Relaxed structures from a DFT study of W on Si's site at the C core of the Lomer edge dislocation in SiC (F-43m)

They can include metastable forms and reference structures, such as a clean host or a free molecule. Learned potentials proposed many of the starting structures, and made any amorphous part.

The defect in the dipole's cell (C280Si279W), relaxed in r2SCAN:
560
Lattice="15.3561 -15.482 -1.5404 15.3562 15.482 1.5401 0 0 12.3218" pbc="T T T"
Si 15.319 -13.815 0.005
C 16.975 -12.72 0.003
C 13.929 -12.639 0.01
Si 15.757 -9.388 0.007
Si 18.832 -9.44 0.003
Si 12.746 -9.312 0.007
Si 9.732 -9.21 -0.005
C 20.434 -8.352 0.002
C 14.283 -8.258 0.006
C 17.32 -8.298 0.005
C 8.19 -8.199 -0.006
C 11.272 -8.208 -0.001
Si 6.65 -5.164 -0.003
Si 9.725 -5.163 -0.002
Si 12.733 -5.073 0
Si 15.729 -4.989 0.002
Si 18.816 -4.949 0.001
Si 21.955 -4.894 0.008
Si 25.118 -4.891 0.005
C 8.187 -4.178 -0.001
C 5.179 -4.061 -0.001
C 11.196 -4.06 0
C 14.162 -3.907 0.001
C 17.211 -3.86 0.001
C 20.333 -3.792 0
C 26.758 -3.814 0.016
C 23.52 -3.719 0.013
Si 7.038 -1.04 0
Si 9.336 -1.04 -0.001
Si 4.178 -0.677 0.001
Si 12.195 -0.677 0
Si 1.128 -0.58 0.002
Si 15.246 -0.583 0
Si 18.348 -0.516 -0.001
Si 28.741 -0.507 0.006
Si 21.538 -0.368 -0.002
Si 25.582 -0.344 0.022
C 15.07 -14.903 1.544
Si 14.082 -11.557 1.548
Si 17.127 -11.628 1.544
C 18.764 -10.558 1.543
C 15.671 -10.482 1.546
C 12.682 -10.37 1.545
Si 8.188 -7.187 1.536
Si 11.272 -7.187 1.54
Si 14.289 -7.193 1.544
Si 17.328 -7.189 1.543
Si 20.434 -7.206 1.544
Si 23.543 -7.211 1.544
C 6.642 -6.18 1.537
C 9.734 -6.178 1.539
C 12.777 -6.118 1.541
C 15.789 -6.079 1.543
C 18.868 -6.073 1.542
C 21.983 -6.043 1.546
Si 8.187 -3.176 1.539
Si 5.251 -3.018 1.539
Si 11.123 -3.017 1.54
Si 14.039 -2.822 1.541
Si 17.093 -2.758 1.54
Si 20.253 -2.668 1.539
Si 26.844 -2.675 1.547
Si 23.543 -2.545 1.54
C 6.772 -2.05 1.54
C 9.603 -2.049 1.54
C 3.931 -1.759 1.541
C 12.444 -1.759 1.54
C 15.462 -1.67 1.54
C 18.557 -1.611 1.539
C 28.534 -1.612 1.544
C 21.769 -1.483 1.536
C 25.334 -1.488 1.541
Si 6.236 1.435 1.541
Si 10.139 1.435 1.541
Si 3.051 1.599 1.542
Si 13.326 1.598 1.54
Si 16.416 1.662 1.54
Si 19.438 1.757 1.538
Si 22.258 2.081 1.531
Si 24.844 2.085 1.545
C 8.189 2.409 1.541
C 4.783 2.657 1.542
C 11.595 2.655 1.541
C 14.762 2.757 1.54
C 17.815 2.829 1.539
C 20.704 3.044 1.534
C 26.396 3.051 1.545
C 23.55 3.315 1.527
Si 6.624 5.946 1.542
Si 9.754 5.945 1.542
Si 12.904 6.039 1.541
Si 15.985 6.084 1.54
Si 18.995 6.161 1.536
Si 22.012 6.262 1.526
C 8.188 7.11 1.542
C 11.3 7.128 1.542
C 14.419 7.176 1.541
C 17.456 7.216 1.538
C 20.469 7.264 1.531
Si 18.999 10.408 1.538
Si 12.919 10.521 1.548
Si 16.001 10.494 1.54
C 14.517 11.622 1.542
C 17.569 11.574 1.54
Si 27.668 1.767 1.553
Si 15.317 -13.817 3.086
C 16.972 -12.722 3.084
C 13.922 -12.646 3.086
Si 15.753 -9.391 3.083
Si 18.83 -9.441 3.083
Si 12.74 -9.318 3.084
Si 9.731 -9.21 3.077
C 20.433 -8.354 3.083
C 14.278 -8.262 3.084
C 17.318 -8.299 3.082
C 8.189 -8.199 3.077
C 11.271 -8.208 3.08
Si 6.65 -5.164 3.078
Si 9.725 -5.163 3.079
Si 12.734 -5.072 3.081
Si 15.731 -4.987 3.082
Si 18.821 -4.947 3.081
Si 21.966 -4.881 3.082
Si 25.124 -4.882 3.084
C 8.187 -4.178 3.079
C 5.179 -4.061 3.079
C 11.196 -4.06 3.08
C 14.163 -3.906 3.081
C 17.214 -3.859 3.081
C 20.339 -3.79 3.08
C 26.752 -3.796 3.086
C 23.545 -3.695 3.082
Si 7.037 -1.04 3.08
Si 9.337 -1.04 3.08
Si 4.178 -0.677 3.081
Si 12.196 -0.677 3.08
Si 1.127 -0.582 3.083
Si 15.248 -0.583 3.08
Si 18.353 -0.516 3.079
Si 28.737 -0.515 3.085
Si 21.55 -0.368 3.076
Si 25.548 -0.368 3.081
C 5.898 0.377 3.081
C 10.477 0.377 3.081
C 2.801 0.516 3.083
C 13.575 0.515 3.08
C 16.663 0.576 3.08
C 19.76 0.672 3.077
C 27.334 0.676 3.087
C 22.73 1.063 3.067
C 24.367 1.061 3.067
Si 8.188 3.577 3.082
Si 4.91 3.762 3.082
Si 11.467 3.761 3.081
Si 14.607 3.85 3.08
Si 17.656 3.918 3.078
Si 20.609 4.099 3.072
Si 26.486 4.103 3.084
Si 23.548 4.286 3.068
C 6.598 4.784 3.082
C 9.779 4.783 3.082
C 12.971 4.921 3.081
C 16.067 4.992 3.08
C 19.054 5.107 3.076
C 22.016 5.264 3.071
C 25.077 5.268 3.076
Si 11.298 8.275 3.084
Si 14.409 8.286 3.083
Si 17.445 8.286 3.078
Si 20.463 8.289 3.074
C 9.742 9.441 3.085
C 12.869 9.4 3.087
C 15.945 9.399 3.08
C 18.957 9.359 3.077
Si 14.639 12.723 3.083
Si 17.692 12.66 3.081
C 16.27 13.812 3.082
C 15.07 -14.901 4.627
Si 14.086 -11.553 4.623
Si 17.128 -11.627 4.623
C 18.764 -10.558 4.623
C 15.673 -10.48 4.621
C 12.679 -10.374 4.623
Si 8.188 -7.186 4.618
Si 11.273 -7.188 4.62
Si 14.288 -7.195 4.623
Si 17.327 -7.19 4.622
Si 20.436 -7.203 4.622
Si 23.545 -7.207 4.623
C 6.642 -6.18 4.619
C 9.734 -6.178 4.619
C 12.777 -6.119 4.621
C 15.788 -6.081 4.622
C 18.868 -6.073 4.621
C 21.988 -6.036 4.622
Si 8.187 -3.175 4.619
Si 5.251 -3.018 4.62
Si 11.123 -3.017 4.62
Si 14.039 -2.822 4.621
Si 17.094 -2.758 4.621
Si 20.254 -2.667 4.619
Si 26.832 -2.668 4.627
Si 23.55 -2.537 4.621
C 6.771 -2.05 4.62
C 9.603 -2.049 4.62
C 3.93 -1.759 4.621
C 12.444 -1.758 4.621
C 15.462 -1.67 4.621
C 18.556 -1.611 4.62
C 28.529 -1.611 4.626
C 21.768 -1.48 4.618
C 25.316 -1.484 4.613
Si 6.235 1.435 4.622
Si 10.139 1.435 4.621
Si 3.049 1.599 4.623
Si 13.325 1.598 4.621
Si 16.414 1.662 4.62
Si 19.434 1.759 4.616
Si 27.656 1.76 4.627
Si 22.254 2.084 4.602
Si 24.836 2.081 4.597
C 8.189 2.409 4.622
C 4.782 2.656 4.622
C 11.594 2.655 4.621
C 14.76 2.757 4.62
C 17.813 2.83 4.619
C 20.699 3.047 4.61
C 26.388 3.047 4.621
C 23.546 3.318 4.606
Si 6.623 5.945 4.623
Si 9.753 5.945 4.623
Si 12.903 6.039 4.622
Si 15.983 6.085 4.62
Si 18.991 6.165 4.614
Si 22.006 6.27 4.614
C 8.188 7.11 4.623
C 11.3 7.128 4.623
C 14.418 7.175 4.623
C 17.453 7.219 4.618
C 20.463 7.269 4.617
Si 18.999 10.407 4.619
Si 12.914 10.53 4.625
Si 16.001 10.493 4.622
C 14.519 11.621 4.624
C 17.569 11.573 4.621
C 24.35 1.048 6.111
C 22.716 1.064 6.14
Si 20.596 4.108 6.144
Si 23.549 4.28 6.148
Si 15.321 -13.81 6.166
C 16.978 -12.718 6.164
C 13.938 -12.625 6.159
Si 15.754 -9.392 6.163
Si 18.831 -9.44 6.162
Si 12.742 -9.32 6.162
Si 9.732 -9.211 6.159
C 20.434 -8.352 6.162
C 14.28 -8.263 6.162
C 17.318 -8.3 6.162
C 8.19 -8.2 6.158
C 11.272 -8.21 6.16
Si 6.649 -5.163 6.159
Si 9.726 -5.163 6.16
Si 12.734 -5.073 6.161
Si 15.73 -4.989 6.161
Si 18.819 -4.948 6.161
Si 21.966 -4.88 6.161
Si 25.123 -4.877 6.165
C 8.187 -4.178 6.16
C 5.179 -4.061 6.16
C 11.196 -4.06 6.16
C 14.162 -3.906 6.161
C 17.212 -3.86 6.16
C 20.336 -3.79 6.159
C 26.748 -3.791 6.17
C 23.54 -3.695 6.161
Si 7.037 -1.04 6.16
Si 9.336 -1.04 6.16
Si 4.178 -0.677 6.162
Si 12.194 -0.677 6.161
Si 1.126 -0.58 6.165
Si 15.244 -0.583 6.161
Si 18.346 -0.515 6.159
Si 28.733 -0.51 6.167
Si 21.537 -0.365 6.154
Si 25.559 -0.368 6.162
C 5.898 0.377 6.162
C 10.476 0.377 6.161
C 2.801 0.517 6.163
C 13.572 0.515 6.161
C 16.658 0.577 6.16
C 19.752 0.675 6.158
C 27.331 0.68 6.164
Si 8.188 3.577 6.162
Si 4.91 3.762 6.163
Si 11.466 3.761 6.162
Si 14.604 3.851 6.16
Si 17.651 3.92 6.157
Si 26.481 4.097 6.163
C 6.598 4.783 6.163
C 9.779 4.783 6.162
C 12.969 4.921 6.162
C 16.063 4.993 6.16
C 19.046 5.113 6.152
C 22.016 5.26 6.155
C 25.075 5.265 6.158
Si 11.297 8.279 6.164
Si 14.407 8.289 6.163
Si 17.444 8.286 6.16
Si 20.462 8.29 6.159
C 9.743 9.446 6.164
C 12.866 9.406 6.165
C 15.944 9.399 6.163
C 18.956 9.36 6.16
Si 14.635 12.725 6.165
Si 17.691 12.66 6.162
C 16.268 13.813 6.164
Si 24.837 2.048 7.625
Si 22.21 2.113 7.649
C 15.088 -14.892 7.711
Si 14.093 -11.551 7.708
Si 17.133 -11.625 7.705
C 18.767 -10.556 7.703
C 15.678 -10.478 7.705
C 12.685 -10.373 7.701
Si 8.189 -7.185 7.698
Si 11.274 -7.188 7.7
Si 14.289 -7.196 7.702
Si 17.327 -7.19 7.702
Si 20.435 -7.204 7.701
Si 23.544 -7.208 7.702
C 6.642 -6.179 7.699
C 9.735 -6.178 7.699
C 12.778 -6.119 7.701
C 15.788 -6.081 7.702
C 18.867 -6.073 7.701
C 21.986 -6.038 7.7
Si 8.187 -3.175 7.7
Si 5.251 -3.017 7.7
Si 11.122 -3.018 7.7
Si 14.036 -2.822 7.701
Si 17.088 -2.76 7.7
Si 20.244 -2.668 7.698
Si 26.839 -2.636 7.708
Si 23.544 -2.529 7.7
C 6.771 -2.05 7.7
C 9.602 -2.049 7.7
C 3.931 -1.759 7.702
C 12.442 -1.758 7.701
C 15.457 -1.67 7.701
C 18.546 -1.61 7.7
C 28.533 -1.601 7.708
C 21.747 -1.47 7.7
C 25.336 -1.461 7.687
Si 6.237 1.435 7.702
Si 10.137 1.435 7.701
Si 3.052 1.6 7.704
Si 13.32 1.598 7.701
Si 16.404 1.663 7.699
Si 19.415 1.762 7.693
Si 27.686 1.773 7.704
C 8.189 2.409 7.702
C 4.784 2.657 7.703
C 11.592 2.655 7.702
C 14.755 2.758 7.701
C 17.801 2.832 7.699
C 26.383 3.035 7.707
C 20.67 3.064 7.68
C 23.548 3.294 7.688
Si 6.624 5.946 7.702
Si 9.753 5.946 7.702
Si 12.903 6.04 7.702
Si 15.982 6.085 7.701
Si 18.993 6.162 7.697
Si 22.009 6.265 7.698
C 8.188 7.111 7.702
C 11.299 7.129 7.703
C 14.418 7.177 7.702
C 17.455 7.217 7.7
C 20.466 7.266 7.699
Si 18.997 10.408 7.7
Si 12.909 10.535 7.706
Si 15.999 10.495 7.703
C 14.517 11.624 7.706
C 17.568 11.575 7.702
C 24.016 0.927 9.116
Si 15.332 -13.806 9.249
C 16.985 -12.716 9.246
Si 15.757 -9.391 9.246
Si 18.833 -9.44 9.243
Si 12.744 -9.319 9.244
Si 9.734 -9.212 9.236
C 20.434 -8.352 9.242
C 14.281 -8.262 9.243
C 17.32 -8.299 9.244
C 8.191 -8.2 9.236
C 11.273 -8.21 9.24
Si 6.65 -5.163 9.239
Si 9.726 -5.163 9.24
Si 12.733 -5.073 9.241
Si 15.729 -4.989 9.242
Si 18.816 -4.949 9.241
Si 21.959 -4.885 9.238
Si 25.119 -4.882 9.241
C 8.187 -4.178 9.24
C 5.179 -4.06 9.24
C 11.196 -4.06 9.241
C 14.161 -3.907 9.242
C 17.21 -3.86 9.241
C 20.332 -3.791 9.24
C 26.747 -3.794 9.24
C 23.531 -3.702 9.24
Si 7.038 -1.041 9.241
Si 9.335 -1.041 9.241
Si 4.181 -0.677 9.242
Si 12.191 -0.677 9.241
Si 1.133 -0.577 9.246
Si 15.235 -0.583 9.241
Si 18.318 -0.516 9.24
Si 28.742 -0.487 9.239
Si 21.446 -0.369 9.232
C 5.901 0.377 9.242
C 10.474 0.377 9.242
C 2.807 0.518 9.244
C 13.568 0.516 9.241
C 16.645 0.578 9.24
C 19.712 0.674 9.239
C 22.55 1.115 9.202
Si 8.189 3.578 9.242
Si 4.912 3.763 9.243
Si 11.466 3.761 9.242
Si 14.605 3.851 9.241
Si 17.653 3.919 9.24
Si 20.606 4.099 9.234
Si 26.49 4.098 9.246
Si 23.563 4.262 9.229
C 6.6 4.784 9.243
C 9.779 4.784 9.243
C 12.97 4.921 9.242
C 16.065 4.992 9.241
C 19.053 5.106 9.238
C 22.028 5.247 9.236
C 25.079 5.261 9.236
Si 11.296 8.279 9.243
Si 14.407 8.289 9.242
Si 17.444 8.286 9.241
Si 20.462 8.291 9.238
C 9.742 9.445 9.243
C 12.866 9.405 9.243
C 15.944 9.4 9.243
C 18.956 9.36 9.24
Si 14.635 12.73 9.246
Si 17.691 12.662 9.243
C 16.27 13.815 9.246
C 13.958 -12.615 9.264
C 27.424 0.769 9.25
W 25.438 -0.233 9.471
C 23.603 3.252 10.745
C 15.074 -14.9 10.785
Si 17.134 -11.624 10.786
Si 14.098 -11.543 10.796
C 18.768 -10.556 10.785
C 15.682 -10.474 10.792
C 12.694 -10.361 10.794
Si 8.19 -7.186 10.777
Si 11.274 -7.188 10.78
Si 14.289 -7.195 10.784
Si 17.327 -7.19 10.784
Si 20.434 -7.205 10.783
Si 23.543 -7.209 10.783
C 6.643 -6.179 10.778
C 9.735 -6.178 10.779
C 12.778 -6.119 10.782
C 15.788 -6.081 10.783
C 18.867 -6.073 10.783
C 21.985 -6.038 10.782
Si 8.187 -3.175 10.78
Si 5.25 -3.018 10.781
Si 11.122 -3.018 10.781
Si 14.035 -2.823 10.782
Si 17.086 -2.76 10.782
Si 20.237 -2.671 10.781
Si 26.845 -2.708 10.796
Si 23.492 -2.587 10.796
C 6.771 -2.05 10.781
C 9.602 -2.05 10.781
C 3.93 -1.759 10.782
C 12.441 -1.758 10.782
C 15.457 -1.67 10.781
C 18.545 -1.611 10.78
C 28.516 -1.604 10.783
C 21.746 -1.477 10.776
Si 6.239 1.436 10.783
Si 10.138 1.436 10.782
Si 3.057 1.601 10.784
Si 13.323 1.598 10.782
Si 16.41 1.663 10.781
Si 19.428 1.76 10.782
Si 27.709 1.793 10.792
Si 24.942 2.027 10.829
Si 22.248 2.093 10.787
C 8.19 2.409 10.783
C 4.787 2.657 10.784
C 11.593 2.655 10.782
C 14.759 2.758 10.782
C 17.811 2.831 10.781
C 20.699 3.049 10.78
C 26.432 3.076 10.802
Si 6.624 5.946 10.783
Si 9.754 5.946 10.783
Si 12.903 6.039 10.783
Si 15.984 6.085 10.781
Si 18.995 6.161 10.779
Si 22.011 6.264 10.772
C 8.188 7.111 10.783
C 11.3 7.129 10.783
C 14.419 7.176 10.782
C 17.456 7.216 10.78
C 20.468 7.265 10.776
Si 18.997 10.408 10.78
Si 12.911 10.531 10.782
Si 15.999 10.495 10.783
C 14.515 11.624 10.784
C 17.568 11.575 10.782
C 25.251 -1.625 10.873
C 5.899 0.377 12.322
C 10.476 0.377 12.322
C 2.803 0.517 12.324
C 13.574 0.515 12.322
C 16.661 0.577 12.321
C 19.757 0.672 12.319
C 27.347 0.69 12.343
C 24.349 1.042 12.343
C 22.727 1.057 12.311
Si 8.189 3.578 12.323
Si 4.912 3.763 12.324
Si 11.467 3.761 12.323
Si 14.607 3.85 12.322
Si 17.657 3.918 12.321
Si 20.609 4.098 12.317
Si 26.502 4.114 12.333
Si 23.57 4.259 12.296
C 6.6 4.784 12.324
C 9.78 4.783 12.323
C 12.971 4.921 12.323
C 16.067 4.992 12.322
C 19.056 5.106 12.319
C 22.033 5.245 12.302
C 25.082 5.265 12.315
Si 11.297 8.277 12.323
Si 14.408 8.287 12.322
Si 17.445 8.285 12.32
Si 20.463 8.29 12.316
C 9.742 9.444 12.323
C 12.867 9.404 12.324
C 15.945 9.399 12.322
C 18.957 9.359 12.319
Si 14.63 12.728 12.323
Si 17.69 12.66 12.323
C 16.266 13.813 12.324
